Computed values

PBE predicts that Ag2CuTeS3Cl (Cm) has a wavenumber of the lowest-lying optical phonon at the Brillouin zone centre (negative if imaginary) of 32.93 1/cm. r2SCAN+D3(BJ) gives Zr2YNaO6 (Amm2) (at 3 GPa) a harmonic mean of the directional hole effective masses of 1.657 mₑ. PBEsol predicts that Pb6SiO8 (P63mc) (on the lattice of Sn6SiO8) has an electron effective mass m* of 0.34 mₑ. r2SCAN predicts that Ca4CI4 (I4/mmm) has a calculated direct gap E_g,dir of 0.420 eV.